bare RuAl(110), surface Ru atom (bonded to 6 Al and 4 Ru, and to Si of the adsorbate; 0.1 Å above the adsorbate-free surface's top heavy atom; one of 2 alike) beside intact adsorbed SiCl2, coverage 1.00 per nm²
functional: r2SCAN ΔSCF on r2SCAN+rVV10 geometries
remark: its lab check passed, but had no case like this; at best metastable, as a reacted form is lower
ruthenium 3d5/2 core-electron binding energy shift (ΔCEBE) from the same level in the substrate: 0.12 eV
Ru 3d5/2 BE shift from the substrate line (initial-state part only): 0.13 eV
Ru 3d5/2 XPS shift due to final-state effects, measured from the substrate's own peak: -0.01 eV